Computed values

Task: estimate the r²SCAN result for the Ga₂AlSb₃(100) surface (Cmc2₁) (film 19.4 angstroms in thickness).
Answer: surface energy 0.49 J/m2

Q: What does r²SCAN give for the lithium peroxide(112̄0) surface (P6̄m2) (film 9.3 angstroms in thickness)?
A: The surface energy is 1.05 J/m2.

Q: What does PET-MAD-S 1.6 (machine-learned potential) give for the RbK₂P(110) surface (Fm3̄m) (film 14.0 angstroms in thickness)?
A: The surface energy is 0.30 J/m2.

Q: What does PET-OMAD-S (machine-learned potential) give for the LaCN₂F(110) surface (P2₁/m) (film 9.4 angstroms in thickness)?
A: The surface energy is 0.26 J/m2.

Q: What does HSE give for the Cu₆InSn(112̄0) surface (P6̄m2) (film 5.4 angstroms in thickness) (remark: doubtful: it includes the strain energy of another functional's geometry)?
A: The surface energy is 1.02 J/m2.

Q: What does HSE12s+SOC give for the (100) surface of ZrIr2In (I4/mmm) (4.3 Å film) (remark: doubtful: it includes the strain energy of another functional's geometry)?
A: The surface energy is 2.08 J/m2.

Q: What does GGA-PBEsol give for the BZO(112̄0) surface (R3̄c) (film 8.9 angstroms in thickness)?
A: The surface energy is 1.24 J/m2.

Q: What does vdW-DF2 give for the Pb₃Se₂Te(112̄0) surface (P3̄m1) (film 8.8 angstroms in thickness) (remark: doubtful: it includes the strain energy of another functional's geometry)?
A: The surface energy is 0.31 J/m2.

Q: What does PBEsol+D3 give for the caesium hexafluorobromate(112̄0) surface (R3̄m) (film 5.8 angstroms in thickness) (remark: doubtful: it includes the strain energy of another functional's geometry)?
A: The surface energy is 0.22 J/m2.

Q: What does HISS give for the BaPdSn(001) surface (P2₁3) (film 14.2 angstroms in thickness) (remark: doubtful: it includes the strain energy of another functional's geometry)?
A: The surface energy is 0.79 J/m2.

Q: What does CHGNet 0.3.0 (machine-learned potential) give for the VPt₃(0001) surface (P6₃/mmc) (film 4.5 angstroms in thickness)?
A: The surface energy is 0.96 J/m2.

Q: What does PET-MAD-S 1.6 (machine-learned potential) give for the (100) surface of Ta10W (C2/m) (11.7 Å film)?
A: The surface energy is 2.94 J/m2.